SbAlTe3 (100) surface [P-1], thickness t = 8.1 Å by WC → ionization energy 5.27 eV
NaAgCdSe2 (11-20) surface [P3m1], thickness t = 8.7 Å by rMS-RPBEl → ionization energy 4.86 eV
Ba4SbTe2Cl [I4/mmm], (100) surface, 10.3 Å film by DFT-r2SCAN → ionization energy 3.24 eV
MgZn2P2 (11-20) surface [P-3m1], thickness t = 9.8 Å by DFT-PBEsol → ionization energy 4.60 eV
TiSnPt2Se8 [Cm], 2D sheet, 1-layer-thick film by optB88-vdW → ionization energy 5.62 eV
CdSn2O2Br2, 2D sheet by HSE12s → ionization energy 6.50 eV
α-rubidium telluride (110) surface [Pnma], thickness t = 9.4 Å by DFT-PBEsol → ionization energy 3.18 eV; vs experimental value: Rb2Te (phase not stated): ionisation energy = 3.7 eV (photoemission threshold)
PtTeSe4, 2D sheet by HSEsol → ionization energy 5.55 eV
Pb4SnSSe4 [C2/m], (110) surface, 8.1 Å film by DFT-PBEsol → ionization energy 4.64 eV
CuSnBiTe3 (110) surface [P21/m], thickness t = 7.7 Å by DFT-HSE06 → ionization energy 4.92 eV
GaB2As2Sb (100) surface [Imm2], thickness t = 3.5 Å by mBEEF → ionization energy 5.39 eV
ZrTi2SiO8 (100) surface [Cmmm], thickness t = 9.5 Å by N12 → ionization energy 6.78 eV